DFT results

Compound & Case & Theory & Remark & ¹¹⁵In NQCC (C_Q) [MHz] \\
\hline
low-density amorphous InGaZnO$_{4}$ (4.75 g/cm³) & In atom (bonded to 5 O; 2.95 Å from the defect) at interstitial H (charge +1; as a hydroxyl; nearest metals Ga at 2.4 Å, In at 2.7 Å, Zn at 2.9 Å, In at 2.9 Å and Zn at 3.2 Å) & HSE06 on r²SCAN geometries & such values missed their lab check, which had only other elements; a learned potential made the glass & 201 \\